DFT results

crystal	system	functional	remark	quadrupole coupling C_Q of ¹¹⁵In [MHz]
non-crystalline In-Zn oxide of metal composition In:Zn = 2:1	In atom (bonded to 5 O at 2.06 to 2.30 Å), undefected host, quenched structure no. 8	r2SCAN with semicore states	such values missed their lab check, which had only other elements; a learned potential made the glass	-154
non-crystalline In-Zn oxide of metal composition In:Zn = 5:1	In atom (bonded to 6 O at 2.12 to 2.25 Å), undefected host, quenched structure no. 4	r2SCAN with semicore states	such values missed their lab check, which had only other elements; a learned potential made the glass	172